Simulation summary

## BaPdGe2 (R-3m)
MACE-MPA-0 (machine-learned potential) results
elastic stiffness c44: 32.64 GPa
Hill-averaged Poisson ratio: 0.352
polycrystalline longitudinal sound velocity: 3.654 km s⁻¹
aggregate shear-wave velocity VS: 1.746 km s⁻¹
ΘD (elastic): 201.4 K

## aluminum iron nickel carbide AlFeNi2C (P4/mmm)
SevenNet-l3i5 (machine-learned potential) results
elastic stiffness c44: 44.47 GPa
Hill-averaged Poisson ratio: 0.353
polycrystalline longitudinal sound velocity: 6.989 km s⁻¹
aggregate shear-wave velocity VS: 3.329 km s⁻¹
ΘD (elastic): 505.8 K

## SrCa2Pd2 intermetallic (P4/mbm)
MACE-MPA-0 (machine-learned potential) results
elastic stiffness c44: 21.19 GPa
Hill-averaged Poisson ratio: 0.286
polycrystalline longitudinal sound velocity: 3.564 km s⁻¹
aggregate shear-wave velocity VS: 1.952 km s⁻¹
ΘD (elastic): 214.9 K